| compound | symmetry | functional | result |
|---|---|---|---|
| monoclinic KFeCrS3 (potassium iron chromium sulfide) | #11 | DFT (r2SCAN) | mean Bader atomic volume of potassium 20.9 Å³; mean Bader atomic volume of iron 11.6 Å³; mean Bader atomic volume of chromium 9.8 Å³; mean Bader atomic volume of sulfur 27.3 Å³ |
| Na3GaRh2O6 | C2/m | DFT (r2SCAN) | mean Bader atomic volume of sodium 7.5 Å³; mean Bader atomic volume of gallium 7.4 Å³; mean Bader atomic volume of rhodium 12.2 Å³; mean Bader atomic volume of oxygen 12.1 Å³ |